Computed values

Formula & System & Method & Remark & Result \\
\hline
ring cleavage of surface-bound cyclo[CH(O)CHCHCHCH] to give the open-chain species CHCHCHCHCHO* on Mo(110) & - & harmonic transition-state theory on RPBE//rev-vdW-DF2 & - & lg(k_fwd/s⁻¹) at 200 °C 5.5; lg(k_fwd/s⁻¹) at 300 °C 6.8; lg(k_fwd/s⁻¹) at 400 °C 7.8; log10 of the reverse rate coefficient in s⁻¹ at 300 °C 3.0 \\
reaction Mo(OH)* → Mo* + OH* on Mo/N-terminated β-Mo2N(001) & - & harmonic transition-state theory on RPBE//rev-vdW-DF2 & - & lg(k_fwd/s⁻¹) at 200 °C -0.7; lg(k_fwd/s⁻¹) at 300 °C 1.5; lg(k_fwd/s⁻¹) at 400 °C 3.0; log10 of the reverse rate coefficient in s⁻¹ per surface site at 300 °C, for unit coverages of the reacting species 11.3 \\
the reaction (Cp)* + O* → cyclo[CCHCHCHCH]* + OH* on Rh(111) & - & harmonic transition-state theory on optB88-vdW//rev-vdW-DF2 & the same calculation in rev-vdW-DF2 missed its lab check on barriers & log10(k_f/s⁻¹) at 200 °C, per site at unit coverages -4.0; log10(k_f/s⁻¹) at 300 °C, per site at unit coverages -0.9; log10(k_f/s⁻¹) at 400 °C, per site at unit coverages 1.2; log10 of the reverse rate coefficient in s⁻¹ per surface site at 300 °C, for unit coverages of the reacting species 6.9 \\
the reaction Ru(Me-amd)2(CO)* → Ru(Me-amd)(CO)* + Me-amd* on Ru(10-11) & Me-amd: N,N'-dimethylacetamidinate & harmonic transition-state theory on r2SCAN+rVV10//rev-vdW-DF2 & the same calculation in rev-vdW-DF2 missed its lab check on barriers & lg(k_fwd/s⁻¹) at 200 °C 7.2; lg(k_fwd/s⁻¹) at 300 °C 8.4; lg(k_fwd/s⁻¹) at 400 °C 9.3 \\
the reaction CH3* → CH2* + H* on Al/Ir-terminated IrAl(110) & - & harmonic transition-state theory on r2SCAN+rVV10//rev-vdW-DF2 & the same calculation in rev-vdW-DF2 missed its lab check on barriers & lg(k_fwd/s⁻¹) at 200 °C 9.1; lg(k_fwd/s⁻¹) at 300 °C 9.6; lg(k_fwd/s⁻¹) at 400 °C 10.0; log10 of the reverse rate coefficient in s⁻¹ per surface site at 300 °C, for unit coverages of the reacting species 7.8 \\
bond-breaking step that turns adsorbed CHOH into adsorbed COH plus hydrogen adatom on Co/Si-terminated CoSi2(110) & - & harmonic transition-state theory on r2SCAN+rVV10//rev-vdW-DF2 & the same calculation in rev-vdW-DF2 missed its lab check on barriers & lg(k_fwd/s⁻¹) at 200 °C 3.4; lg(k_fwd/s⁻¹) at 300 °C 5.1; lg(k_fwd/s⁻¹) at 400 °C 6.3; log10 of the reverse rate coefficient in s⁻¹ per surface site at 300 °C, for unit coverages of the reacting species 6.1 \\
reaction Ti(N(CH3)2)2(NH3)* → Ti(N(CH3)2)2(NH2)* + H* on N/Ti-terminated TiN(100) & - & harmonic transition-state theory on r2SCAN+rVV10//rev-vdW-DF2 & the same calculation in rev-vdW-DF2 missed its lab check on barriers; the barrier may be too low, as DFT didn't follow the whole path & lg(k_fwd/s⁻¹) at 200 °C 9.1; lg(k_fwd/s⁻¹) at 300 °C 9.7; lg(k_fwd/s⁻¹) at 400 °C 10.1; log10 of the reverse rate coefficient in s⁻¹ per surface site at 300 °C, for unit coverages of the reacting species 4.6 \\
surface reaction hfac(ads) + HCOOH(ads) → Hhfac(ads) + HCOO(ads) on Ir(111) & Hhfac: hexafluoroacetylacetone (enol), hfac: hexafluoroacetylacetonate & harmonic transition-state theory on RPBE//rev-vdW-DF2 & a lower minimum lies just before the saddle & log10(k_f/s⁻¹) at 200 °C, per site at unit coverages 13.0; log10(k_f/s⁻¹) at 300 °C, per site at unit coverages 13.1; log10(k_f/s⁻¹) at 400 °C, per site at unit coverages 13.1 \\